Calculated properties

crystal & space group & system & method & calculated band-gap energy [eV] \\
\hline
V$_{5}$Mo$_{3}$ & P4/mmm, #123 & using the Ta$_{5}$Mo$_{3}$ cell parameters & PBEsol & 0.00 \\
ordered Si$_{0.5}$Sn$_{0.5}$ & P6$_{3}$mc, #186 & - & HSE06 & 0.96 \\
CsCdTlCl$_{6}$ & P312, #149 & (0001) biaxial strain, ε = -1.5% & HSE06 & 3.48 \\
Bi$_{2}$Se$_{2}$BrCl & Pm, #6 & - & HSE06+D3(BJ) & 1.68 \\
PbZnSeTe & P3m1 & on the lattice of CdZnSeTe & HSE06 & 0.71 \\
Lu$_{3}$AlC & Pm$\bar{3}$m, #221 & using the Sc$_{3}$AlC cell parameters & HISS & 0.00 \\
V$_{2}$Al & I4/mmm, #139 & - & HSE06 & 0.00 \\
SrAgPdGe$_{2}$ & I$\bar{4}$m2, #119 & - & HSE06 & 0.00 \\